First-principles data

Compound  Symmetry  Functional  Result
orthorhombic Rb2SrInSb2  No. 72  r2SCAN+rVV10  real part of the dielectric function at 633 nm 7.6; optical dielectric constant (imaginary part, 633 nm) 9.6
tetragonal TaW4Cr  No. 123  r²SCAN  density of states at the Fermi energy including spin-orbit interaction 0.43 per eV per atom; SOC-corrected cohesive energy 6.87 eV per atom
monoclinic Ca3Ni4Al2  No. 12  r²SCAN  single-crystal elastic constant C44 36.3 GPa; single-crystal elastic constant C55 21.3 GPa; single-crystal elastic constant C66 24.9 GPa; single-crystal elastic constant C15 -4.0 GPa; single-crystal elastic constant C25 4.8 GPa; single-crystal elastic constant C35 4.7 GPa
tetragonal Y3ScRu4  No. 123  r²SCAN  shear modulus of elasticity 50.3 GPa; Young's modulus 133 GPa; Poisson coefficient 0.32; density ρ 7.95 g/cm^3; B 125 GPa; AU 0.62
rhombohedral CaHfO3  No. 148  r²SCAN  VB1–VB2 splitting 0.00 eV
CaYPd5Si2  P4/mmm  r²SCAN  Ca 3d PDOS at EF (states/eV/Ca atom) 0.20; Y 4d PDOS at EF (states/eV/Y atom) 0.87; Pd 4d PDOS at EF (states/eV/Pd atom) 0.28; Si 3p PDOS at EF (states/eV/Si atom) 0.56
C12H18O2S  C2  r2SCAN+rVV10 shifted to the HSE06 gap  direct absorption onset at α = 1 μm⁻¹ 4.67 eV; computed E_onset − Eg 0.08 eV; direct absorption onset at α = 10 μm⁻¹ 5.26 eV; 589 nm absorption coefficient due to k-conserving transitions 0.00 per μm; ideal solar cell efficiency for a 0.5 μm thick absorber with direct absorption only 0.0 %
SrPd4Si4  I4/m  r²SCAN  average net Bader charge per Sr atom 1.47 e; average net Bader charge per Pd atom -0.94 e; average net Bader charge per Si atom 0.57 e